BaBe5P4 (space group P-1) by r²SCAN => decomposition energy ΔEd (compound minus competing phases) 35 meV per atom
NaBiTiReO6 (space group R3) by HSE06 (remark: with spin-orbit coupling) => decomposition energy ΔEd (compound minus competing phases) 168 meV per atom
CuHgO2 (space group P4_12_12) by r2SCAN+U => decomposition energy ΔEd (compound minus competing phases) 53 meV per atom
Mn4Ir3Ga (space group Pmmm) by r²SCAN (remark: with spin-orbit coupling) => decomposition energy ΔEd (compound minus competing phases) 61 meV per atom
CuPdO2 (space group P2/m) by r2SCAN+U => decomposition energy ΔEd (compound minus competing phases) 37 meV per atom
MgNi4S5 (space group P6_3/mmc) by r2SCAN+rVV10 => decomposition energy ΔEd (compound minus competing phases) 34 meV per atom, atomization energy per atom 4.40 eV/atom
Co2Ni4B (space group P2_1/c) by r²SCAN => decomposition energy ΔEd (compound minus competing phases) 39 meV per atom, N(EF) 0.70 per eV per atom
WSbO5 (space group P21) by r2SCAN+rVV10 => decomposition energy ΔEd (compound minus competing phases) 15 meV per atom
V7Tc7Ni3Al4B14 (space group Amm2) by r²SCAN => decomposition energy ΔEd (compound minus competing phases) -2 meV per atom, atomization energy per atom 6.16 eV/atom, N(EF) 0.40 per eV per atom
NiIrCl5 (space group P-3) by r2SCAN+U+rVV10 => decomposition energy ΔEd (compound minus competing phases) 1 meV per atom
CaHgSn (space group Pnma) by r2SCAN+rVV10 (remark: with spin-orbit coupling) => decomposition energy ΔEd (compound minus competing phases) 63 meV per atom
SrIn2Ge6As2 (space group P-3m1) by r²SCAN => decomposition energy ΔEd (compound minus competing phases) 31 meV per atom, N(EF) 0.01 per eV per atom
Ba2InF7 (space group P2_1/c) by r²SCAN => decomposition energy ΔEd (compound minus competing phases) 6 meV per atom
Y2CoTi2N5 (space group P-1) by r²SCAN => decomposition energy ΔEd (compound minus competing phases) 40 meV per atom, N(EF) 0.08 per eV per atom
molybdenum tribromide (space group Fddd) by r2SCAN+U+rVV10 => decomposition energy ΔEd (compound minus competing phases) -299 meV per atom
Fe2SBr2 (space group Cm) by r2SCAN+rVV10 => decomposition energy ΔEd (compound minus competing phases) 6 meV per atom
LiMoAsS (space group R3m) by r2SCAN+rVV10 => decomposition energy ΔEd (compound minus competing phases) 65 meV per atom
CoGa2VTe6 (space group P2/m) by r2SCAN+rVV10 => decomposition energy ΔEd (compound minus competing phases) 24 meV per atom, atomization energy per atom 3.47 eV/atom, N(EF) 0.23 per eV per atom
Mg3V2O5 (space group R-3m) by r2SCAN+U => decomposition energy ΔEd (compound minus competing phases) 4 meV per atom
CrSeI (space group I4_1md) by r2SCAN+rVV10 (remark: with spin-orbit coupling) => decomposition energy ΔEd (compound minus competing phases) 42 meV per atom
PbBeF6 (space group P-1) by r²SCAN => decomposition energy ΔEd (compound minus competing phases) 16 meV per atom
Mg3B6C8 (space group C2/c) by r²SCAN => decomposition energy ΔEd (compound minus competing phases) 26 meV per atom
AgCd2FeTe4 (space group I-42m) by r2SCAN+rVV10 => decomposition energy ΔEd (compound minus competing phases) 63 meV per atom
calcium chromite (space group Pmma) by r2SCAN+U => decomposition energy ΔEd (compound minus competing phases) 23 meV per atom
Al2N (space group Pmn2_1) by r²SCAN => decomposition energy ΔEd (compound minus competing phases) 49 meV per atom
Ca2GaSnN3 (space group Pnma) by r²SCAN => decomposition energy ΔEd (compound minus competing phases) 8 meV per atom, atomization energy per atom 4.29 eV/atom
Ag3AlP2 (space group Pm) by r2SCAN+rVV10 => decomposition energy ΔEd (compound minus competing phases) 69 meV per atom
FeNb3Se8 (space group P-3m1) by r2SCAN+rVV10 => decomposition energy ΔEd (compound minus competing phases) 67 meV per atom, N(EF) 0.46 per eV per atom
rhodium vanadate (space group P-1) by r²SCAN => decomposition energy ΔEd (compound minus competing phases) 36 meV per atom
Ba3Fe2B4C4AsP (space group Aea2) by r²SCAN => decomposition energy ΔEd (compound minus competing phases) 114 meV per atom, N(EF) 0.08 per eV per atom
Nd2Tb4O8(O2) (space group C2/m) by r²SCAN => decomposition energy ΔEd (compound minus competing phases) 48 meV per atom
Ti3NbP5 (space group P3m1) by r2SCAN+rVV10 => decomposition energy ΔEd (compound minus competing phases) 47 meV per atom, atomization energy per atom 5.47 eV/atom, N(EF) 0.35 per eV per atom